First-principles data

1. Ca2MgZn4Ge3 in No. 115: PBEsol density of states within about 0.4 eV of the Fermi level 0.213 states/eV per atom
2. CaW2B6 in No. 71: vdW-DF3-opt2 density of states within about 0.4 eV of the Fermi level 0.279 states/eV per atom